Computed values

| formula | symmetry | case | functional | result |
|---|---|---|---|---|
| magnesium tin fluoride MgSnF6 | R-3 | at 300 K | r²SCAN | frequency below which phonons contribute 50% of κ_L in 100 nm grains 76 1/cm; frequency below which phonons contribute 90% of κ_L in 100 nm grains 217 1/cm |
| Ge(SeO3)2 | P2_1/c | at 600 K | r²SCAN | cubic force at classical thermal amplitudes (% of harmonic) 19; 4ph percentage of the scattering rate of heat-carrying modes 12; coherence contribution to lattice thermal conductivity in percent 9 |
| Sr2InNbO6 | P21/c | - | r²SCAN | pressure coefficient of the highest-frequency mode 6.1 cm-1/GPa; Grüneisen constant of the highest-frequency vibration 1.22; minimum phonon Gruneisen parameter with a low-frequency cutoff of 50 cm-1 0.4; K_0 159 GPa |
| Li3Sc(BO3)2 | P2_1/c | at 600 K | r²SCAN | lattice thermal conductivity κ_L 3.0 W/m·K; isotopically pure lattice thermal conductivity 3.0 W/m·K; lattice thermal conductivity κ_L for 100 nm grains 2.6 W/m·K; lattice thermal diffusivity α_L 0.80 mm²/s; volumetric specific heat at constant volume 3.70 MJ/(m³ K); anharmonic linewidth/frequency (heat-capacity-weighted, %) 6.8 |